formula; space group; case; functional; remark; result
ordered Hf0.5Zr0.5O2; Cmmm; Li_i, in the growth that favours it most, with chemical potentials relative to the elements of -0.61 eV for Li; r²SCAN with HSE06 band edges + a polaron self-interaction correction; "a lower state may be missing; the host itself is unstable; the chemical potentials are unsure; not checked against measurements"; defect formation energy at the valence band maximum (q = 0) 0.93 eV
ordered Mg0.75Cd0.25Te; P-43m; P_Mg, an ordered alloy, in the growth that favours it most, with chemical potentials relative to the elements of -0.01 eV for P and -1.96 eV for Mg; r²SCAN+rVV10 with HSE06 band edges; "the defect may not keep this charge in a larger cell; an unsure finite-size correction; not checked against measurements"; defect formation energy at the valence band maximum (q = +3) 0.70 eV
monoclinic As2Se3; P21/c; Bi on As's site, on the 4e site with 3 Se neighbours at a mean 2.43 Å, in the growth that favours it most, with chemical potentials relative to the elements of -0.75 eV for Bi and 0 eV for As; r²SCAN+rVV10 with HSE06 band edges; "not converged with the cell's size; not checked against measurements"; "defect formation energy at the valence band maximum (q = +2) 0.56 eV; defect formation energy at the valence band maximum (q = 0) 0.36 eV; midgap formation energy 0.36 eV"
InAl3P4; P-43m; interstitial Ta, an ordered alloy, in the growth that favours it most, with chemical potentials relative to the elements of -1.29 eV for Ta; r²SCAN with HSE06 band edges; "a lower state may be missing; the defect may not keep this charge in a larger cell; an unsure finite-size correction; not checked against measurements"; defect formation energy at the valence band maximum (q = +5) 2.04 eV